Relaxed structures from a DFT study of interstitial O near the interface of amorphous HfO2 on amorphous Al2O3

They can include metastable forms and reference structures, such as a clean host or a free molecule. Learned potentials proposed many of the starting structures, and made any amorphous part.

A periodic cell (Al52Hf40O159, charge -2), relaxed in r2SCAN:
251
Lattice="11 0 0 0 11 0 0 0 23.3476" pbc="T T T"
Al 7.79 5.744 0.033
Al 3.334 7.243 0.007
O 0.808 4.569 0.161
O 10.621 10.534 0.16
Hf 0.081 6.614 0.337
Hf 4.763 2.295 0.467
O 9.706 3.083 0.504
O 3.774 5.53 0.537
O 7.001 7.234 0.669
Hf 8.201 1.862 0.866
O 2.53 10.967 0.85
O 1.714 7.84 1.086
Hf 4.457 10.018 1.052
Hf 8.012 8.914 1.156
O 9.862 7.997 1.309
O 4.351 7.908 1.377
O 8.435 10.992 1.549
O 1.1 1.903 1.558
O 7.509 4.975 1.616
O 5.073 3.808 1.941
Hf 5.328 5.891 1.901
O 6.27 9.789 1.89
O 10.223 5.513 2.047
O 4.493 1.2 2.055
Hf 0.119 3.678 2.134
O 7.097 1.852 2.69
Hf 2.319 0.634 2.833
O 1.069 9.845 2.894
O 1.682 4.364 3.037
O 3.653 9.993 2.95
Hf 2.784 8.152 3.083
Hf 10.676 8.44 3.173
O 8.414 9.087 3.238
Hf 8.5 5.252 3.321
O 3.831 6.377 3.31
Hf 7.298 10.919 3.389
O 9.553 3.415 3.519
O 6.595 6.463 3.525
O 1.103 7.143 3.644
Hf 5.258 2.668 3.655
O 3.474 1.839 4.163
O 9.392 6.978 4.19
O 7.096 4.005 4.38
O 8.916 0.546 4.514
O 1.168 1.049 4.488
O 4.486 4.297 4.554
Hf 2.563 5.24 4.552
Hf 7.438 7.942 4.749
O 6.326 9.76 4.796
Hf 8.361 2.509 5.033
O 3.087 8.397 5.083
O 10.681 9.117 5.106
O 6.393 1.572 5.159
Hf 10.735 0.107 5.465
O 1.896 3.584 5.582
Hf 5.706 5.561 5.634
O 7.722 6.091 5.816
O 5.686 7.577 5.841
O 1.29 6.092 6.038
Hf 4.567 9.279 5.982
O 4.096 0.256 6.096
Hf 2.567 1.671 6.063
O 10.017 5.064 6.1
Hf 10.481 7.195 6.081
O 10.241 2.079 6.193
O 8.505 8.579 6.293
O 3.798 5.794 6.526
O 1.375 0.024 6.815
O 8.074 3.175 6.912
O 4.293 2.828 6.956
Hf 0.61 4.161 7.001
Hf 5.592 1.243 7.158
O 0.878 8.216 7.349
O 9.849 10.649 7.421
O 7.662 0.839 7.514
O 6.259 5.009 7.532
Hf 8.395 5.108 7.487
Hf 2.534 6.973 7.613
Hf 7.861 9.851 7.59
O 5.815 10.119 7.686
O 1.564 2.449 7.83
O 9.598 6.894 7.877
O 3.675 8.7 7.851
Hf 9.372 1.808 8.064
Hf 0.607 9.95 8.344
O 10.045 3.814 8.423
O 1.469 5.369 8.4
Hf 4.802 4.063 8.546
O 3.836 0.81 8.673
O 5.935 2.399 8.886
O 4.079 5.922 9.301
O 10.972 0.84 9.371
O 8.36 9.242 9.371
Hf 4.261 9.945 9.401
Hf 2.179 1.673 9.597
O 8.348 5.484 9.553
O 3.149 3.531 9.685
O 2.093 10.347 9.737
Hf 9.414 7.337 9.86
O 10.956 8.704 9.926
O 8.817 2.19 9.995
O 2.196 7.333 9.96
O 5.773 8.462 10.017
Hf 2.148 5.256 10.284
O 5.852 10.969 10.401
Hf 9.558 4.052 10.504
O 0.756 3.798 10.555
Hf 5.569 1.931 10.835
O 5.589 4.009 10.786
Hf 4.508 7.147 10.861
O 10.521 6.059 11.004
Hf 7.223 9.613 11.06
O 3.697 1.512 11.239
O 3.626 8.977 11.232
Hf 10.181 0.84 11.281
Hf 1.508 8.896 11.333
O 8.355 7.874 11.494
O 1.266 1.453 11.586
O 8.246 0.261 11.768
O 8.235 4.443 12.046
Al 6.5 4.763 12.042
O 3.192 5.95 12.011
O 6.117 6.505 12.025
O 10.142 2.692 12.111
O 10.964 10.118 12.11
Al 0.849 3.18 12.22
Al 2.728 1.212 12.716
O 6.463 2.072 12.667
Al 10.733 6.28 12.763
O 1.103 7.455 12.837
Al 7.466 7.332 12.966
O 6.813 9.096 12.998
O 0.62 4.775 13.1
O 2.119 10.457 13.203
Al 8.116 1.329 13.312
O 2.228 2.914 13.352
O 4.24 0.643 13.633
O 9.057 6.345 13.559
Al 2.724 6.611 13.623
O 9.81 0.721 13.696
O 6.567 4.588 13.838
Al 0.329 10.661 13.873
Al 8.357 4.535 13.956
O 3.535 8.193 13.988
Al 5.62 1.548 14.167
Al 3.572 10.015 14.241
O 8.62 2.802 14.292
O 7.013 0.477 14.512
O 4.359 5.863 14.484
Al 1.515 4.078 14.671
O 6.748 7.288 14.729
Al 6.835 9.715 14.664
O 0.869 1.191 14.879
Al 10.213 2.1 14.913
Al 4.893 7.529 15.009
Al 5.381 4.608 15.12
O 1.936 5.83 15.069
O 10.834 9.626 15.228
O 10.83 3.789 15.331
O 5.18 9.489 15.286
O 5.22 2.799 15.371
O 8.235 9.168 15.599
O 8.423 5.188 15.772
O 3.069 10.791 15.758
Al 8.217 7.276 15.857
Al 2.206 1.333 16.027
O 2.391 3.195 15.986
O 9.99 7.051 16.191
O 9.664 1.196 16.33
Al 10.245 5.151 16.427
Al 9.335 10.395 16.366
Al 0.053 8.431 16.516
O 4.323 7.354 16.675
Al 2.262 6.224 16.812
O 5.878 4.886 16.854
Al 4.358 10.28 16.984
Al 5.517 2.371 17.138
O 1.621 7.889 17.148
O 5.328 0.698 17.271
O 7.259 2.814 17.347
Al 7.66 4.612 17.308
O 0.721 5.466 17.353
O 7.383 7.175 17.46
Al 8.542 1.64 17.584
O 8.036 10.963 17.605
O 2.579 1.538 17.715
O 10.344 9.659 17.659
Al 2.558 3.362 17.794
Al 5.639 7.614 17.795
O 9.571 4.307 17.888
O 3.211 5.157 17.882
O 5.562 9.33 18.033
O 2.961 10.049 18.16
O 4.454 3.162 18.385
Al 4.933 4.963 18.432
Al 2.135 8.642 18.67
Al 6.91 10.242 18.714
O 1.175 3.512 18.962
Al 0.192 5.031 19.047
O 7.643 5.112 19.037
O 5.356 6.561 19.144
Al 2.734 0.494 19.232
O 9.171 2.03 19.154
Al 8.061 6.958 19.218
Al 10.722 10.369 19.27
O 0.869 0.66 19.378
O 9.791 6.843 19.405
O 7.763 8.866 19.48
Al 8.847 3.835 19.582
O 0.716 8.972 19.689
O 1.187 6.252 19.935
O 3.123 7.92 19.896
O 6.789 0.451 20.078
O 2.805 2.007 20.229
Al 1.042 2.238 20.215
O 5.405 4.418 20.252
Al 4.026 3.21 20.409
Al 0.027 7.509 20.421
O 3.935 10.657 20.397
O 10.254 4.328 20.535
O 9.548 10.779 20.515
Al 8.338 1.274 20.581
Al 2.761 6.329 20.776
O 7.907 3.042 20.886
O 7.324 6.961 20.936
Al 5.785 6.068 20.957
Al 4.109 8.9 21.035
O 3.035 4.549 21.123
Al 7.314 8.687 21.177
Al 5.359 0.309 21.253
O 5.139 2.237 21.415
O 5.764 9.394 21.421
Al 6.446 3.483 21.655
O 4.398 6.946 21.664
O 1.601 0.204 21.937
O 0.481 2.514 21.893
O 0.031 8.049 22.113
Al 9.453 10.57 22.277
O 8.436 0.996 22.363
Al 10.407 3.941 22.362
O 6.466 5.098 22.384
O 1.993 6.414 22.411
O 8.316 9.242 22.494
O 3.325 8.981 22.652
O 9.464 5.584 22.771
Al 2.551 4.619 22.9
O 5.17 0.37 23.041
Al 1.559 1.559 23.127
Hf 1.3 9.669 23.059
O 2.93 2.832 23.178
O 6.67 2.742 23.325

A periodic cell (Al52Hf40O159), relaxed in r2SCAN:
251
Lattice="11 0 0 0 11 0 0 0 23.3476" pbc="T T T"
Al 3.33 7.136 0.026
O 0.783 4.502 0.154
Hf 0.075 6.542 0.254
Hf 1.227 9.48 0.359
Hf 4.722 2.317 0.471
O 9.713 3.088 0.523
O 3.781 5.429 0.531
O 2.459 0.15 0.554
O 7.163 7.259 0.631
Hf 8.207 1.86 0.838
Hf 4.545 9.97 0.955
Hf 8.1 8.945 1.093
O 1.776 7.577 1.179
O 10.098 8.243 1.156
O 4.454 7.808 1.322
O 8.622 10.991 1.495
O 7.511 4.968 1.579
O 1.021 1.926 1.687
O 6.343 9.822 1.793
Hf 5.383 5.825 1.86
O 4.428 1.183 2.042
O 5.099 3.77 1.977
O 10.227 5.649 2.023
Hf 0.103 3.761 2.155
O 0.944 9.821 2.38
O 7.085 1.767 2.646
O 3.497 9.93 2.652
Hf 2.38 0.711 2.768
O 1.678 4.4 3.045
Hf 2.917 8.002 3.073
Hf 10.692 8.299 3.157
O 8.463 9.022 3.171
Hf 8.45 5.255 3.329
O 3.93 6.287 3.334
Hf 7.401 10.885 3.369
O 9.558 3.469 3.521
O 6.621 6.459 3.486
Hf 5.292 2.628 3.68
O 1.213 7.15 3.714
O 3.482 1.828 4.158
O 9.433 6.948 4.19
O 7.103 3.974 4.343
O 1.263 0.849 4.442
O 8.965 0.546 4.501
O 4.508 4.227 4.62
Hf 2.602 5.171 4.609
Hf 7.468 7.929 4.735
O 6.366 9.751 4.729
Hf 8.392 2.504 5.05
O 3.208 8.541 4.959
O 10.787 9.143 4.975
O 6.444 1.571 5.173
Hf 10.773 0.097 5.483
O 1.899 3.523 5.576
Hf 5.712 5.553 5.641
O 7.742 6.056 5.765
O 5.751 7.584 5.852
Hf 4.638 9.284 6.026
O 4.169 0.262 6.09
Hf 2.622 1.634 6.108
O 10.049 5.083 6.124
O 1.323 6.054 6.061
Hf 10.523 7.18 6.098
O 10.285 2.08 6.178
O 8.587 8.605 6.221
O 3.809 5.869 6.471
O 1.413 0.022 6.837
O 8.099 3.174 6.905
O 4.322 2.813 7.004
Hf 0.63 4.137 7.02
Hf 5.646 1.243 7.189
O 0.913 8.207 7.327
O 9.9 10.62 7.406
O 7.726 0.824 7.507
O 6.264 5 7.519
Hf 8.413 5.107 7.484
Hf 7.92 9.837 7.574
Hf 2.554 6.952 7.666
O 5.878 10.118 7.687
O 1.585 2.433 7.843
O 3.695 8.697 7.842
O 9.586 6.92 7.861
Hf 9.424 1.8 8.078
O 10.057 3.812 8.418
O 1.487 5.343 8.416
Hf 0.637 9.935 8.367
Hf 4.86 4.036 8.618
O 3.854 0.795 8.672
O 5.989 2.365 8.923
O 4.101 5.905 9.294
O 10.977 0.818 9.37
O 8.389 9.252 9.367
Hf 4.269 9.934 9.421
O 8.352 5.483 9.534
Hf 2.195 1.656 9.616
O 3.168 3.511 9.699
O 2.11 10.345 9.75
Hf 9.421 7.333 9.863
O 10.985 8.68 9.921
O 8.839 2.186 9.983
O 2.235 7.315 9.959
O 5.779 8.453 10.015
Hf 2.169 5.23 10.304
O 5.84 10.951 10.42
Hf 9.551 4.059 10.515
O 0.752 3.803 10.553
O 5.595 3.995 10.784
Hf 5.576 1.903 10.874
Hf 4.508 7.146 10.866
O 10.504 6.051 11.009
Hf 7.236 9.608 11.053
O 3.635 8.974 11.239
Hf 10.161 0.849 11.285
O 3.702 1.484 11.264
Hf 1.511 8.903 11.362
O 8.351 7.86 11.478
O 1.252 1.462 11.584
O 8.215 0.291 11.763
O 8.215 4.44 12.046
O 3.204 5.926 12.025
O 6.108 6.503 12.035
O 10.126 2.699 12.111
Al 6.481 4.759 12.058
O 10.939 10.113 12.095
Al 0.829 3.189 12.217
Al 2.7 1.237 12.733
O 6.424 2.086 12.706
Al 10.717 6.278 12.768
O 1.095 7.446 12.828
Al 7.47 7.329 12.965
O 6.847 9.099 12.988
O 0.586 4.771 13.106
O 2.112 10.44 13.134
Al 8.094 1.342 13.322
O 2.215 2.94 13.334
O 9.041 6.344 13.561
Al 2.712 6.596 13.627
O 4.156 0.718 13.748
O 9.793 0.726 13.686
O 6.548 4.601 13.854
Al 0.307 10.655 13.853
Al 8.34 4.541 13.967
O 3.518 8.176 13.951
Al 5.595 1.581 14.223
Al 3.536 9.999 14.19
O 8.612 2.809 14.294
O 6.995 0.494 14.526
O 4.34 5.883 14.563
Al 6.839 9.729 14.644
Al 1.497 4.059 14.668
O 6.746 7.302 14.734
O 0.879 1.177 14.839
Al 10.208 2.102 14.902
Al 4.894 7.557 14.983
O 1.899 5.817 15.061
Al 5.388 4.633 15.164
O 5.158 9.509 15.171
O 10.807 9.628 15.201
O 5.246 2.837 15.443
O 10.818 3.783 15.35
O 8.213 9.186 15.618
O 8.409 5.195 15.789
O 2.933 10.606 15.751
Al 8.216 7.297 15.864
Al 2.207 1.251 16.015
O 2.385 3.145 15.964
O 9.987 7.064 16.185
O 9.67 1.215 16.334
Al 10.21 5.154 16.425
Al 9.304 10.42 16.374
Al 0.044 8.453 16.491
O 4.339 7.612 16.677
Al 2.164 6.215 16.794
O 5.082 0.634 16.898
O 5.861 4.98 16.893
Al 4.242 9.946 16.877
Al 5.523 2.367 17.217
O 1.601 7.889 17.153
O 7.254 2.875 17.354
Al 7.631 4.697 17.353
O 0.677 5.46 17.362
O 7.415 7.163 17.485
O 8.021 0.009 17.617
Al 8.539 1.687 17.576
O 10.35 9.688 17.634
O 2.549 1.495 17.714
Al 2.558 3.349 17.743
O 3.187 5.216 17.831
Al 5.696 7.66 17.808
O 9.559 4.359 17.935
O 5.601 9.379 17.952
O 2.992 9.992 18.21
O 5.585 0.842 18.314
O 4.382 3.213 18.371
Al 4.883 5.024 18.434
Al 2.113 8.602 18.701
Al 6.836 10.361 18.736
O 1.202 3.507 18.937
Al 0.178 5.002 19.043
O 7.628 5.152 19.105
Al 2.768 0.466 19.226
O 9.148 2.061 19.157
O 5.332 6.621 19.158
Al 10.726 10.365 19.236
Al 8.022 7.011 19.29
O 0.921 0.6 19.53
O 9.732 6.909 19.528
O 7.61 8.9 19.506
Al 8.821 3.855 19.602
O 0.691 8.967 19.681
O 1.132 6.24 19.952
O 3.067 7.9 19.969
Al 1.062 2.26 20.191
O 5.359 4.456 20.244
O 6.817 0.369 20.299
O 2.812 1.963 20.259
Al 4.005 3.213 20.376
O 9.518 10.791 20.417
O 10.288 4.236 20.542
Al 0.02 7.544 20.474
Al 8.34 1.293 20.59
O 3.827 10.617 20.552
Al 2.702 6.295 20.788
O 7.872 3.056 20.892
Al 5.754 6.104 20.972
O 7.278 7.022 21.018
O 2.989 4.514 21.116
Al 7.254 8.772 21.226
Al 3.999 8.871 21.163
Al 5.305 0.318 21.305
O 5.097 2.26 21.419
Al 6.409 3.493 21.657
O 4.342 6.949 21.722
O 5.66 9.359 21.653
O 0.524 2.405 21.897
O 0.1 8.087 22.181
Al 9.601 10.632 22.161
Al 10.411 3.862 22.35
O 8.595 1.053 22.356
O 6.421 5.107 22.399
O 1.958 6.335 22.43
O 8.419 9.335 22.448
O 9.473 5.54 22.722
O 3.124 8.948 22.791
Al 2.53 4.55 22.901
O 0.138 10.957 22.911
O 5.184 0.429 23.071
O 2.853 2.789 23.235
Al 1.379 1.535 23.292
O 6.657 2.727 23.312
Al 7.804 5.736 23.324

A periodic cell (Al52Hf40O159), relaxed in r2SCAN:
251
Lattice="11 0 0 0 11 0 0 0 23.3476" pbc="T T T"
Al 7.783 5.733 0.01
Al 3.291 7.132 0.064
O 0.756 4.51 0.151
Hf 0.045 6.545 0.249
Hf 4.704 2.312 0.445
Hf 1.182 9.485 0.351
O 2.418 0.149 0.537
O 9.672 3.092 0.53
O 3.755 5.431 0.54
O 7.107 7.25 0.652
Hf 8.178 1.85 0.824
Hf 4.494 10.002 0.978
O 10.039 8.232 1.142
Hf 8.051 8.943 1.082
O 1.722 7.574 1.194
O 4.417 7.813 1.357
O 8.593 10.979 1.475
O 7.481 4.966 1.605
O 0.991 1.935 1.675
O 6.302 9.831 1.789
Hf 5.359 5.826 1.871
O 4.399 1.139 1.994
O 5.068 3.753 1.966
O 10.195 5.649 2.022
Hf 0.075 3.768 2.155
O 0.877 9.841 2.358
O 7.053 1.757 2.622
O 3.431 9.931 2.668
Hf 2.343 0.722 2.756
O 1.648 4.404 3.05
Hf 2.883 7.994 3.09
Hf 10.652 8.313 3.141
O 8.428 9.02 3.163
O 3.895 6.275 3.337
Hf 8.429 5.251 3.352
Hf 7.378 10.884 3.371
O 9.542 3.469 3.533
O 6.585 6.447 3.505
Hf 5.287 2.626 3.672
O 1.168 7.171 3.727
O 3.475 1.823 4.131
O 9.408 6.953 4.186
O 7.084 3.954 4.348
O 1.25 0.852 4.44
O 8.957 0.544 4.487
O 4.504 4.22 4.615
Hf 2.598 5.151 4.614
Hf 7.451 7.924 4.737
O 6.34 9.737 4.715
O 3.197 8.512 4.976
O 10.756 9.147 4.967
Hf 8.385 2.495 5.059
O 6.446 1.545 5.154
Hf 10.76 0.093 5.482
O 1.893 3.504 5.569
Hf 5.706 5.544 5.648
O 7.74 6.035 5.75
O 5.748 7.575 5.871
Hf 4.632 9.274 6.024
O 4.17 0.254 6.07
Hf 2.621 1.62 6.098
O 10.047 5.074 6.118
O 1.32 6.042 6.054
Hf 10.527 7.173 6.08
O 10.275 2.071 6.181
O 8.566 8.601 6.221
O 3.805 5.849 6.476
O 1.411 0.011 6.824
O 8.092 3.167 6.912
O 4.333 2.808 6.994
Hf 0.628 4.124 7.016
Hf 5.642 1.231 7.185
O 0.91 8.205 7.311
O 9.899 10.613 7.408
O 7.723 0.815 7.505
O 6.271 5.003 7.527
Hf 8.417 5.103 7.485
Hf 7.918 9.827 7.585
Hf 2.546 6.95 7.661
O 5.876 10.107 7.679
O 1.592 2.421 7.83
O 3.695 8.69 7.843
O 9.59 6.917 7.851
Hf 9.419 1.79 8.086
O 10.061 3.8 8.417
O 1.487 5.33 8.405
Hf 0.644 9.931 8.362
O 3.859 0.777 8.643
Hf 4.865 4.027 8.618
O 5.992 2.353 8.92
O 4.112 5.9 9.294
O 10.987 0.813 9.368
O 8.395 9.236 9.372
Hf 4.282 9.922 9.416
O 8.37 5.476 9.538
Hf 2.214 1.653 9.603
O 3.168 3.517 9.679
O 2.122 10.338 9.744
O 2.21 7.31 9.917
Hf 9.428 7.324 9.86
O 10.985 8.683 9.916
O 8.845 2.178 9.994
O 5.799 8.447 10.009
Hf 2.169 5.235 10.294
O 5.862 10.941 10.406
Hf 9.573 4.046 10.521
O 0.769 3.789 10.553
O 5.611 3.983 10.787
Hf 5.619 1.891 10.873
Hf 4.548 7.124 10.86
O 10.527 6.045 11.003
Hf 7.25 9.599 11.065
O 3.728 1.497 11.219
O 3.641 8.945 11.222
Hf 10.195 0.834 11.292
Hf 1.524 8.882 11.341
O 8.374 7.857 11.489
O 1.292 1.447 11.576
O 8.252 0.265 11.768
O 3.208 5.953 11.999
O 6.14 6.481 12.028
O 10.164 2.688 12.115
O 8.245 4.429 12.052
Al 6.508 4.734 12.065
O 10.992 10.113 12.102
Al 0.872 3.17 12.219
Al 2.757 1.212 12.707
O 6.492 2.085 12.694
Al 10.742 6.273 12.763
O 1.113 7.448 12.817
Al 7.486 7.317 12.97
O 6.837 9.084 12.994
O 0.642 4.773 13.092
O 2.144 10.464 13.214
Al 8.137 1.324 13.329
O 2.258 2.918 13.34
O 4.281 0.641 13.601
O 9.069 6.33 13.561
Al 2.739 6.617 13.612
O 9.83 0.72 13.689
O 6.574 4.566 13.862
Al 0.352 10.666 13.87
Al 8.367 4.533 13.98
O 3.543 8.197 13.979
Al 5.643 1.543 14.184
Al 3.605 10.025 14.244
O 8.641 2.801 14.302
O 7.03 0.467 14.524
O 4.374 5.85 14.468
Al 1.528 4.115 14.657
O 6.754 7.29 14.732
Al 6.838 9.701 14.661
O 0.885 1.214 14.86
Al 10.236 2.116 14.91
Al 4.893 7.521 14.998
Al 5.373 4.589 15.136
O 1.95 5.864 15.059
O 10.847 9.635 15.216
O 10.846 3.812 15.342
O 5.179 9.486 15.274
O 5.237 2.764 15.419
O 8.234 9.173 15.613
O 8.432 5.193 15.793
O 3.133 10.878 15.751
Al 8.215 7.296 15.874
Al 2.22 1.392 15.988
O 2.434 3.241 15.953
O 9.988 7.074 16.198
O 9.692 1.215 16.331
Al 10.268 5.197 16.424
Al 9.33 10.414 16.358
Al 0.069 8.447 16.506
O 4.272 7.307 16.658
Al 2.333 6.288 16.798
O 5.849 4.883 16.88
Al 4.328 10.33 17.018
Al 5.55 2.377 17.192
O 1.63 7.925 17.169
Al 7.636 4.696 17.335
O 0.765 5.511 17.328
O 5.412 0.683 17.412
O 7.285 2.867 17.382
O 7.347 7.151 17.458
O 8.04 0.003 17.601
Al 8.563 1.674 17.573
O 10.341 9.669 17.635
O 2.523 1.594 17.692
Al 2.55 3.423 17.752
Al 5.595 7.606 17.783
O 3.212 5.178 17.91
O 9.616 4.433 17.952
O 5.492 9.313 17.971
O 2.901 10.094 18.157
O 4.431 3.151 18.423
Al 4.92 4.969 18.469
Al 6.776 10.36 18.623
Al 2.122 8.672 18.708
O 1.182 3.55 18.917
Al 0.186 5.04 18.992
O 9.19 2.098 19.14
O 7.622 5.154 19.081
Al 2.623 0.576 19.173
O 5.335 6.585 19.164
Al 10.693 10.378 19.224
Al 7.976 7.04 19.254
O 0.798 0.703 19.441
O 7.58 8.935 19.443
O 9.683 6.979 19.524
Al 8.838 3.886 19.593
O 0.695 9.012 19.703
O 4.308 0.114 19.925
O 3.072 7.848 19.918
O 1.076 6.26 19.968
O 6.828 0.491 20.104
Al 0.943 2.338 20.186
O 2.688 2.01 20.307
O 5.351 4.447 20.277
Al 3.965 3.19 20.391
O 9.492 10.793 20.418
Al 8.36 1.319 20.542
O 10.307 4.233 20.543
Al 10.986 7.584 20.463
O 3.242 10.432 20.738
Al 2.654 6.276 20.766
O 7.884 3.08 20.885
Al 5.737 6.109 20.974
O 7.234 7.059 20.985
O 2.977 4.526 21.123
Al 7.207 8.803 21.149
Al 3.955 8.76 21.201
Al 5.447 0.404 21.27
O 5.591 9.453 21.449
O 5.088 2.29 21.455
Al 6.412 3.522 21.649
O 4.338 6.97 21.743
O 0.452 2.402 21.917
O 0.072 8.099 22.183
Al 9.539 10.628 22.16
O 8.507 1.04 22.326
Al 10.373 3.871 22.357
O 6.42 5.13 22.402
O 1.942 6.346 22.428
O 8.327 9.345 22.426
O 9.438 5.541 22.723
O 3.109 8.922 22.835
Al 2.506 4.554 22.902
O 0.077 10.951 22.914
O 5.178 0.407 23.026
O 2.828 2.793 23.232
Al 1.347 1.54 23.277
O 6.642 2.747 23.309
